DFT results

Calculations on a (101̄0)-oriented wurtzite magnesium oxide surface (P6₃mc) (5.7 Å film) with LAK (remark: doubtful: it includes the strain energy of another functional's geometry) yield a surface energy of 1.47 J/m^2. When MgO (Fm-3m) is measured, the mean surface energy is 1 J/m² (298 K, in vacuum).
Calculations on a (112̄0)-oriented Pb₃S₂Se surface (P3̄m1) (8.4 Å film) with MACE-MPA-0 (machine-learned potential) yield a surface energy of 0.21 J/m^2.
Calculations on a (001) slab of anhydrite (calcium sulfate) (3.5 Å film) with PET-OMAD-S (machine-learned potential) yield a surface energy of 0.40 J/m^2.
Calculations on a (010)-oriented OsSbSe surface (P2₁/c) (6.3 Å film) with DFT (PBEsol) yield a surface energy of 1.26 J/m^2.
Calculations on a (110)-oriented MoRu₂Al surface (Fm3̄m) (4.3 Å film) with DFT (PBE) (remark: doubtful: it includes the strain energy of another functional's geometry) yield a surface energy of 2.08 J/m^2.
Calculations on a (001)-oriented C38-type manganese aluminum germanide surface (11.7 Å film) with DFT (PBE) (remark: doubtful: it includes the strain energy of another functional's geometry) yield a surface energy of 1.21 J/m^2.
Calculations on a (100)-oriented TaNbN₂ surface (Imm2) (8.7 Å film) with DFT (PBE) (remark: doubtful: it includes the strain energy of another functional's geometry) yield a surface energy of 3.21 J/m^2.
With PET-OMat-S (machine-learned potential), we obtain for a (010)-oriented InGaAl₂P₄ surface (Cm) (3.9 Å film) a surface energy of 0.60 J/m^2.
With PET-OMAD-S (machine-learned potential), we obtain for a (100)-oriented TiTaSi₄ surface (C2/m) (6.8 Å film) a surface energy of 1.49 J/m^2.
With PET-OMAD-S (machine-learned potential), we obtain for a (101̄0)-oriented alpha-sodium disulfide surface (P6̄2m) (11.0 Å film) a surface energy of 0.47 J/m^2.
With DFT (LDA), we obtain for the (110) surface of fcc Ir (Fm-3m) (4.1 Å film) (remark: doubtful: it includes the strain energy of another functional's geometry) a surface energy of 3.50 J/m^2.
With PET-OMat-S (machine-learned potential), we obtain for a (010)-oriented HfSnO₄ surface (Cmmm) (3.5 Å film) a surface energy of 1.88 J/m^2.
Calculations on a (112̄0)-oriented 1H-CaAlSi surface (P6̄m2) (6.3 Å film) with PET-MAD-S 1.6 (machine-learned potential) yield a surface energy of 1.18 J/m^2.
Calculations on the (110) surface of Co2FeSi (Fm-3m) (4.0 Å film) with DFT (PBE) yield a surface energy of 1.97 J/m^2.
Calculations on the (110) surface of NiW (P4/mmm) (11.2 Å film) with SevenNet-0 (machine-learned potential) yield a surface energy of 2.87 J/m^2.
With CHGNet 0.3.0 (machine-learned potential), we obtain for a (0001)-oriented Mo₃InSe₃ surface (P6₃/m) (11.1 Å film) a surface energy of 0.55 J/m^2.